half-Heusler yttrium platinum antimonide, temperature: 900, bands: hse06, carriers: holes, doping: 19
functional: phonons at Γ and the response to a field (r²SCAN)
ε_static as supplied to AMSET: 19.3
effective polar optical phonon energy ħω_po: 19 meV

lithium molybdenum oxide (LiMoO2) (P-1)
functional: phonons at Γ and the response to a field (r²SCAN)
ε_static as supplied to AMSET: 17.6
effective polar optical phonon energy ħω_po: 72 meV

diantimony tritelluride (P63mc), temperature: 600, bands: hse06, carriers: holes, doping: 19
functional: phonons at Γ and the response to a field (r²SCAN+rVV10)
ε_static as supplied to AMSET: 119.3
effective polar optical phonon energy ħω_po: 18 meV

RbBaYWO6 (P4/nmm)
functional: phonons at Γ and the response to a field (r²SCAN)
ε_static as supplied to AMSET: 29.0
effective polar optical phonon energy ħω_po: 69 meV

cadmium telluride (CdTe2) (Pa-3), temperature: 600, bands: hse06, carriers: electrons, doping: 19
functional: phonons at Γ and the response to a field (r²SCAN+rVV10)
ε_static as supplied to AMSET: 21.0
effective polar optical phonon energy ħω_po: 14 meV

As2SeS2 (P21/c)
functional: phonons at Γ and the response to a field (r²SCAN+rVV10)
ε_static as supplied to AMSET: 11.8
effective polar optical phonon energy ħω_po: 24 meV

CuAgAsP3 (P21/c), temperature: 600, bands: hse06, carriers: holes, doping: 19
functional: phonons at Γ and the response to a field (r²SCAN+rVV10)
ε_static as supplied to AMSET: 16.4
effective polar optical phonon energy ħω_po: 15 meV

LiCuAsP3 (P-1), temperature: 600, bands: hse06, carriers: holes, doping: 19
functional: phonons at Γ and the response to a field (r²SCAN+rVV10)
ε_static as supplied to AMSET: 12.8
effective polar optical phonon energy ħω_po: 38 meV

Cu2TiTe3 (Imm2), temperature: 600, bands: hse06, carriers: holes, doping: 19
functional: phonons at Γ and the response to a field (r²SCAN+rVV10)
ε_static as supplied to AMSET: 12.1
effective polar optical phonon energy ħω_po: 29 meV

half-Heusler HfIrSb (F-43m), temperature: 900, bands: hse06, carriers: holes, doping: 19
functional: phonons at Γ and the response to a field (r²SCAN)
ε_static as supplied to AMSET: 20.1
effective polar optical phonon energy ħω_po: 25 meV

AuZn2InSb8 (P21), temperature: 600, bands: hse06, carriers: holes, doping: 19
functional: phonons at Γ and the response to a field (r²SCAN)
ε_static as supplied to AMSET: 17.2
effective polar optical phonon energy ħω_po: 13 meV

ordered Sn0.5Ge0.5Se0.5S0.5 (Pmc21)
functional: phonons at Γ and the response to a field (r²SCAN+rVV10)
ε_static as supplied to AMSET: 26.4
effective polar optical phonon energy ħω_po: 27 meV

ordered Sn0.5Ge0.5Se (Cm), temperature: 900, bands: hse06, carriers: holes, doping: 19
functional: phonons at Γ and the response to a field (r²SCAN)
ε_static as supplied to AMSET: 53.5
effective polar optical phonon energy ħω_po: 20 meV

KGeSb (Pnma)
functional: phonons at Γ and the response to a field (r²SCAN+rVV10)
ε_static as supplied to AMSET: 8.9
effective polar optical phonon energy ħω_po: 13 meV

Ba2AuP (Fm-3m), temperature: 600, carriers: holes, doping: 19
functional: phonons at Γ and the response to a field (r²SCAN+rVV10)
ε_static as supplied to AMSET: 31.5
effective polar optical phonon energy ħω_po: 26 meV

ordered Mg0.5Hg0.5SiAs2 (I-4)
functional: phonons at Γ and the response to a field (r²SCAN)
ε_static as supplied to AMSET: 14.9
effective polar optical phonon energy ħω_po: 18 meV

yttrium bismuth telluride (YBi3Te6) (R-3m), temperature: 900, bands: hse06, carriers: holes, doping: 19
functional: phonons at Γ and the response to a field (r²SCAN+rVV10)
ε_static as supplied to AMSET: 36.5
effective polar optical phonon energy ħω_po: 15 meV

Ca2BiVO6 (Cmc21)
functional: phonons at Γ and the response to a field (r²SCAN)
ε_static as supplied to AMSET: 12.4
effective polar optical phonon energy ħω_po: 51 meV

ordered In0.5Al0.5P (I-42d), temperature: 300, bands: hse06, carriers: electrons, doping: 19
functional: phonons at Γ and the response to a field (r²SCAN+rVV10)
ε_static as supplied to AMSET: 10.9
effective polar optical phonon energy ħω_po: 45 meV

LiAgSn2Si3As6 (I222), temperature: 300, bands: hse06, carriers: holes, doping: 19
functional: phonons at Γ and the response to a field (r²SCAN+rVV10)
ε_static as supplied to AMSET: 15.9
effective polar optical phonon energy ħω_po: 22 meV

Ag2HgSiTe4 (Pc)
functional: phonons at Γ and the response to a field (r²SCAN)
ε_static as supplied to AMSET: 14.3
effective polar optical phonon energy ħω_po: 10 meV

KTlIn2TeSe3 (C2), temperature: 600, bands: hse06, carriers: electrons, doping: 19
functional: phonons at Γ and the response to a field (r²SCAN+rVV10)
ε_static as supplied to AMSET: 19.4
effective polar optical phonon energy ħω_po: 11 meV

As2Te2Se (P21/c), temperature: 600, bands: hse06, carriers: electrons, doping: 19
functional: phonons at Γ and the response to a field (r²SCAN+rVV10)
ε_static as supplied to AMSET: 17.7
effective polar optical phonon energy ħω_po: 12 meV

FeOCl-type zirconium nitride iodide, temperature: 300, bands: hse06, carriers: electrons, doping: 18
functional: phonons at Γ and the response to a field (r²SCAN+rVV10)
ε_static as supplied to AMSET: 15.6
effective polar optical phonon energy ħω_po: 56 meV

Ga4Ge3SiO8N4 (P2), temperature: 300, bands: hse06, carriers: electrons, doping: 19
functional: phonons at Γ and the response to a field (r²SCAN)
ε_static as supplied to AMSET: 10.9
effective polar optical phonon energy ħω_po: 80 meV

diindium trisulfide (P3112), temperature: 300, bands: hse06, carriers: electrons, doping: 19
functional: phonons at Γ and the response to a field (r²SCAN)
ε_static as supplied to AMSET: 24.5
effective polar optical phonon energy ħω_po: 28 meV

ordered Mg0.5Cd0.5Sb2 (F222), temperature: 900, bands: hse06, carriers: electrons, doping: 19
functional: phonons at Γ and the response to a field (r²SCAN+rVV10)
ε_static as supplied to AMSET: 20.3
effective polar optical phonon energy ħω_po: 13 meV

Zr10Rh9CuSn2Bi8 (P-4), temperature: 900, bands: hse06, carriers: electrons, doping: 19
functional: phonons at Γ and the response to a field (r²SCAN)
ε_static as supplied to AMSET: 24.8
effective polar optical phonon energy ħω_po: 27 meV

lithium gallium silicide (LiGa6Si) (Cmce), temperature: 900, bands: hse06, carriers: holes, doping: 19
functional: phonons at Γ and the response to a field (r²SCAN+rVV10)
ε_static as supplied to AMSET: 26.7
effective polar optical phonon energy ħω_po: 16 meV

ordered Tl2SiTe2.5Se0.5 (P-1)
functional: phonons at Γ and the response to a field (r²SCAN+rVV10)
ε_static as supplied to AMSET: 22.6
effective polar optical phonon energy ħω_po: 10 meV

ordered Mg0.25Cd0.5Zn0.25Sb (Pc), temperature: 600, bands: hse06, carriers: holes, doping: 19
functional: phonons at Γ and the response to a field (r²SCAN)
ε_static as supplied to AMSET: 26.1
effective polar optical phonon energy ħω_po: 13 meV

Sn13Te10S3 (R3), temperature: 300, bands: hse06, carriers: holes, doping: 19
functional: phonons at Γ and the response to a field (r²SCAN+rVV10)
ε_static as supplied to AMSET: 169.4
effective polar optical phonon energy ħω_po: 16 meV